DFT results

r2SCAN + SOC run on M′-SmTaO₄, electron carriers finished: Seebeck coefficient at 600 K (doping 1e+18 per cm³) = -705 μV/K, Seebeck coefficient at 600 K (doping 1e+19 per cm³) = -507 μV/K, Seebeck coefficient at 600 K (doping 1e+20 per cm³) = -311 μV/K, Seebeck coefficient at 600 K (doping 1e+21 per cm³) = -133 μV/K
r2SCAN + SOC run on Cs₂LiScCl₆ (R3̄m, No. 166), electron carriers (remark: The electrons are so heavy that they may hop rather than move in bands, which the calculation assumes) finished: Seebeck coefficient at 600 K (doping 1e+18 per cm³) = -794 μV/K, Seebeck coefficient at 600 K (doping 1e+19 per cm³) = -595 μV/K, Seebeck coefficient at 600 K (doping 1e+20 per cm³) = -396 μV/K, Seebeck coefficient at 600 K (doping 1e+21 per cm³) = -195 μV/K
r2SCAN + SOC run on Sc2SeS2 (Immm), holes finished: Seebeck coefficient at 600 K (doping 1e+18 per cm³) = 607 μV/K, Seebeck coefficient at 600 K (doping 1e+19 per cm³) = 412 μV/K, Seebeck coefficient at 600 K (doping 1e+20 per cm³) = 238 μV/K, Seebeck coefficient at 600 K (doping 1e+21 per cm³) = 104 μV/K
HSE06 + SOC run on Cs₂Pd₃S₄ (Fmmm, No. 69), electron carriers finished: Seebeck coefficient at 600 K (doping 1e+18 per cm³) = -735 μV/K, Seebeck coefficient at 600 K (doping 1e+19 per cm³) = -537 μV/K, Seebeck coefficient at 600 K (doping 1e+20 per cm³) = -340 μV/K, Seebeck coefficient at 600 K (doping 1e+21 per cm³) = -147 μV/K
HSE06 + SOC run on GeRuS (Pmn2₁, No. 31), electron carriers finished: Seebeck coefficient at 600 K (doping 1e+18 per cm³) = -638 μV/K, Seebeck coefficient at 600 K (doping 1e+19 per cm³) = -440 μV/K, Seebeck coefficient at 600 K (doping 1e+20 per cm³) = -252 μV/K, Seebeck coefficient at 600 K (doping 1e+21 per cm³) = -109 μV/K
HSE06 + SOC run on Sr2PtO3 (Immm), electrons finished: Seebeck coefficient at 600 K (doping 1e+18 per cm³) = -679 μV/K, Seebeck coefficient at 600 K (doping 1e+19 per cm³) = -480 μV/K, Seebeck coefficient at 600 K (doping 1e+20 per cm³) = -282 μV/K, Seebeck coefficient at 600 K (doping 1e+21 per cm³) = -90 μV/K
HSE06 + SOC run on In2SeS (R3m), electrons finished: Seebeck coefficient at 600 K (doping 1e+18 per cm³) = -393 μV/K, Seebeck coefficient at 600 K (doping 1e+19 per cm³) = -368 μV/K, Seebeck coefficient at 600 K (doping 1e+20 per cm³) = -202 μV/K, Seebeck coefficient at 600 K (doping 1e+21 per cm³) = -90 μV/K
HSE06 + SOC run on Sr₄HfTi₃O₁₂ (Cmmm, No. 65), electron carriers finished: Seebeck coefficient at 600 K (doping 1e+18 per cm³) = -588 μV/K, Seebeck coefficient at 600 K (doping 1e+19 per cm³) = -390 μV/K, Seebeck coefficient at 600 K (doping 1e+20 per cm³) = -194 μV/K, Seebeck coefficient at 600 K (doping 1e+21 per cm³) = -77 μV/K